DFT results

| Compound | Symmetry | Case | Method | Remark | Result |
|---|---|---|---|---|---|
| an extra Ir atom in amorphous La2Si2O7 | - | charge +3, Fermi level at mid-gap, mean over cells' lowest sites | r²SCAN | not checked against measurements; a learned potential made the glass | E$_{sol}$ (ref. bulk Ir) 4.67 eV; dissolution energy with respect to a free Ir atom -2.43 eV |
| Ta5N6 | P63/mcm | Mo on Ta's site, the lowest of the inequivalent sites | PBEsol on r2SCAN geometries | not checked against measurements | Mo impurity formation energy, referenced to bulk Mo and bulk Ta 1.57 eV |
| hexagonal TiB$_{2}$ | P6/mmm, no. 191 | substitutional zinc impurity at the titanium site (ZnTi), rich limits from the elemental reference phases or the onset of spontaneous vacancy formation, neglecting secondary compound phases | optB86b-vdW on r2SCAN geometries | not checked against measurements; may not be converged with the cell's size | Zn impurity formation energy in the Ti-rich limit, referenced to bulk Zn 4.99 eV; Zn impurity formation energy in the B-rich limit, referenced to bulk Zn 1.70 eV |
| W2C | P-31m | Cd on C's site, the lowest of the inequivalent sites, rich limits set by the pure elements or spontaneous vacancies, ignoring other compounds | r²SCAN | not checked against measurements | Cd impurity formation energy in the W-rich limit, referenced to bulk Cd 7.09 eV; Cd impurity formation energy in the C-rich limit, referenced to bulk Cd 7.17 eV |
| excess Hf atom in non-crystalline HfO$_{2}$ | - | charge state +4, E$_{F}$ at midgap, averaged over the lowest-energy site of each cell | HSE06 on r2SCAN geometries | not checked against measurements; a learned potential made the glass; the glass settled further in some cells | dissolution energy with respect to a free Hf atom -11.27 eV |
| cubic Au | Fm$\bar{3}$m, no. 225 | substitutional iridium atom (IrAu) | PBEsol on r2SCAN geometries | not checked against measurements | solution energy of Ir relative to bulk Ir 1.18 eV |
| excess Mo atom in non-crystalline SrTiO$_{3}$ | - | charge state +3, E$_{F}$ at midgap, averaged over the lowest-energy site of each cell | HSE06 on r2SCAN geometries | not checked against measurements; a learned potential made the glass | dissolution energy with respect to a free Mo atom -6.07 eV |
| excess Sn atom in non-crystalline Si$_{4}$O$_{5}$N$_{2}$ | - | charge state 0, averaged over the lowest-energy site in each cell | DD-PBE0 on r2SCAN geometries | not checked against measurements; a learned potential made the glass | dissolution energy with respect to a free Sn atom -1.65 eV |
| cubic NiSi$_{2}$ | Fm$\bar{3}$m, no. 225 | substitutional bismuth impurity at the nickel site (BiNi) | PBEsol on r2SCAN geometries | not checked against measurements | Bi impurity formation energy, referenced to bulk Bi and bulk Ni 7.05 eV |
| Nb | Im-3m | F trapped at a vacancy, F next to 5 Nb, including the vacancy's formation, F taken from HF with release of H2 | r²SCAN | not checked against measurements | heat of solution without zero-point correction 1.70 eV; zero-point-corrected energy of solution ΔE$_{sol}$ 1.63 eV |
| Cu | Fm-3m | Sb on Cu's site | optB86b-vdW on r2SCAN geometries | not checked against measurements | solution energy of Sb relative to bulk Sb 0.79 eV |
| interstitial Rh in densified vitreous SiO$_{2}$ | - | charge state 0, averaged over the lowest-energy site in each cell | r²SCAN | not checked against measurements; the glass is a bond-switching model | E$_{sol}$ (ref. bulk Rh) 3.73 eV; dissolution energy with respect to a free Rh atom -1.68 eV |